{"compound": "Fe3Al (triiron aluminide)", "space_group": "Pm-3n", "method": "revTPSS", "calculated band gap [eV]": 0.00, "experimental value": "Fe3Al (Fm-3m): band gap = 0 eV (metallic, no gap)"}